HSE06 predicts that Zn2HfSiO6 [R3] has a ΔH_mix relative to ZnHfO3 (R3c) and ZnSiO3 (R3c) of -5.473 meV atom⁻¹. vdW-DF3-opt1 gives Ca2AuZn3 [Cm] a DOS near EF (about ±0.4 eV) of 0.557 states/eV per atom. PET-MAD-S 1.6 (machine-learned potential) gives the La-Zn-Ga-Al compound LaZn2GaAl [Imm2] a GH of 42.71 GPa, an E_VRH of 108.0 GPa, a VRH Poisson's ratio of 0.264, a longitudinal wave speed cL in a polycrystal of 4.608 km s⁻¹, an isotropic aggregate VS of 2.609 km s⁻¹ and an elastic Debye temperature θD of 321.5 K. r2SCAN+rVV10 predicts that the Ni-Cu compound Ni7Cu3 [C2/m] (remark: doubtful: it includes the strain energy of another functional's geometry) has a ΔEf of 0.06 eV/atom. rVV10 predicts that an As-for-Se substitution (site 6 of 6) in InGa3TeSe3 [P1] (on 1 of 12 sublattice sites) (remark: doubtful: the moment doesn't fit the electron count, so bands are partly filled on this k-mesh) has a calculated E_gap (HOMO-LUMO) of 0.000 eV. r2SCAN gives SrRuCoAs2 [I-4m2] a DOS near EF (about ±0.4 eV) of 0.411 states/eV per atom. r2SCAN gives a Sr-for-Ru substitution in C54 RuAl2 (on 1 of 8 sublattice sites) a unit-cell parameter a of 4.821 Å, a b of 8.221 Å, a lattice constant c of 8.957 Å, a mean distance between the dopant and its 10 nearest neighbours of 2.866 Å and a lattice volume change on a per-atom basis of 7.629 %. rSCAN gives an As-for-S substitution (site 4 of 5) in Zr2Sn2S5Se3 [P3m1] (on 1 of 20 sublattice sites) (remark: doubtful: it includes the strain energy of another functional's geometry) a ΔE_sub of 2.81 eV. r2SCAN+rVV10 predicts that the (010) facet of calcium chromium niobium oxide (Ca2CrNbO6) [P21/c] (8.2 Å thick film) (remark: not the ground state; doubtful: it includes the strain energy of another functional's geometry) has a surface energy per unit area of 1.75 J/m². r2SCAN gives the (11-20) TlO3Cl surface [R3m] (8.9 Å thick film) a mean nearest-neighbour distance of 1.777 Å, a film thickness t from the outermost nuclear positions of 8.120 Å and a minimum interatomic distance of 1.486 Å. PBEsol gives a Ge-for-Si substitution in niobium chromium silicide (Nb2Cr3Si) [P63/mmc] (on 1 of 6 sublattice sites) a DOS near EF (about ±0.4 eV) of 0.611 states/eV per atom. PBEsol predicts that the (001) facet of Pd-Ni compound PdNi [C2/m] (8.6 Å thick film) has a vacuum work function of 4.99 eV.